DFT results

| Crystal | Symmetry | Method | Photon energy at which the absorption coefficient reaches 10 μm⁻¹ [eV] | Spectral reflectance at 589 nm [%] | Refractive index n (λ = 589 nm) | Refractive index n (λ = 193 nm) | Extinction coefficient κ (λ = 193 nm) |
|---|---|---|---|---|---|---|---|
| KBaHgSb | P-43m, #215 | N12-SX | 1.522 | 49.66 | 4.065 | 1.377 | 1.829 |